aminated monoclinic HfO2(001), with 3.8 bridging NH2 and 3.8 bridging OH per nm², F atom (in F5W; bonded to W, and to Hf of the surface) of reacted WF6 (split into F5H2NW (with NH2 from the slab, on Hf and O) and F (on Hf)), coverage 0.95 per nm²; PBEsol ΔSCF on r2SCAN+rVV10 geometries (remark: not checked against measurements; the surface is metastable, as it has a lower form; other products may be lower); F 1s core-level shift (CLS) from the line of F bound to W in gas-phase WF6: -4.08 eV